monoclinic LiBeN in P2₁/c, monoclinic, cobalt incorporated on the lithium sublattice (Co_Li)
functional: HSE06
(0/1+) charge transition level above the VBM: 2.17 eV
(0/1+) charge transition level below the CBM: 1.73 eV
(1-/0) charge transition level above the VBM: 3.86 eV
(1-/0) charge transition level below the CBM: 0.04 eV

tetragonal Mg₆CdZnO₈ in P4/mmm, tetragonal, nitrogen incorporated on the oxygen sublattice (N_O), 2f position, fractional coordinates 0, 0.5, 0
functional: r2SCAN with HSE06 band edges
(1-/0) charge transition level above the VBM: 1.14 eV
(1-/0) charge transition level below the CBM: 1.83 eV

monoclinic Cu₃Ga₃Te₄Se₂ in C2, monoclinic, nitrogen incorporated on the tellurium sublattice (N_Te), 4c site (0.08, 0.25, 0.56)
functional: r2SCAN+rVV10 with HSE06 band edges
(1-/0) charge transition level above the VBM: 0.03 eV
(1-/0) charge transition level below the CBM: 1.28 eV

trigonal HgTe in P3₂21, trigonal, fluorine incorporated on the tellurium sublattice (F_Te)
functional: DD-RSH-CAM
(1-/1+) charge transition level above the VBM: 0.53 eV
(1-/1+) charge transition level below the CBM: 0.41 eV

orthorhombic ordered Hg₀.₇₅Cd₀.₂₅S in Pmn2₁, orthorhombic, lithium incorporated on the cadmium sublattice (Li_Cd)
functional: r2SCAN+rVV10 with HSE06 band edges
(1-/1+) charge transition level above the VBM: 0.21 eV
(1-/1+) charge transition level below the CBM: 0.68 eV

tetragonal ordered Ga₀.₅Al₀.₅P in P4̄m2, tetragonal, silicon incorporated on the aluminum sublattice (Si_Al)
functional: DD-RSH-CAM
(0/1+) charge transition level above the VBM: 2.33 eV
(0/1+) charge transition level below the CBM: 0.07 eV

orthorhombic ordered Cd₀.₅Zn₀.₅S in Pmc2₁, orthorhombic, cadmium vacancy (V_Cd)
functional: HSE06
remark: further charges may be stable
(0/2+) charge transition level above the VBM: 0.77 eV
(0/2+) charge transition level below the CBM: 1.85 eV
(2-/0) charge transition level above the VBM: 1.04 eV
(2-/0) charge transition level below the CBM: 1.58 eV

Cu₃Sb₄Tb₃ in I4̄3d, Cu-on-Tb antisite
functional: r2SCAN with HSE06 band edges
remark: further charges may be stable; 4f levels left out
(1-/0) charge transition level above the VBM: 0.01 eV
(1-/0) charge transition level below the CBM: 0.56 eV
(2-/1-) charge transition level above the VBM: 0.05 eV
(2-/1-) charge transition level below the CBM: 0.52 eV

orthorhombic Sr₃AlSb₃ in Cmce, orthorhombic, interstitial hydrogen atom (Hᵢ)
functional: HSE06
(1-/1+) charge transition level above the VBM: 0.74 eV
(1-/1+) charge transition level below the CBM: 0.28 eV

BaCaMgSbP in Cmc21, Li on Mg's site
functional: r2SCAN+rVV10 with HSE06 band edges
(1-/0) charge transition level above the VBM: 0.04 eV
(1-/0) charge transition level below the CBM: 1.26 eV

cubic SnTe₃O₈ in Ia3̄, cubic, tin-on-tellurium antisite (Sn_Te)
functional: HSE06
remark: further charges may be stable
(1-/0) charge transition level above the VBM: 2.55 eV
(1-/0) charge transition level below the CBM: 2.10 eV
(2-/1-) charge transition level above the VBM: 2.87 eV
(2-/1-) charge transition level below the CBM: 1.78 eV

ferroelectric orthorhombic ZrO₂, silver incorporated on the zirconium sublattice (Ag_Zr)
functional: HSE06
(0/1+) charge transition level above the VBM: 0.38 eV
(0/1+) charge transition level below the CBM: 5.13 eV
(1-/0) charge transition level above the VBM: 1.10 eV
(1-/0) charge transition level below the CBM: 4.40 eV
(2-/1-) charge transition level above the VBM: 1.72 eV
(2-/1-) charge transition level below the CBM: 3.78 eV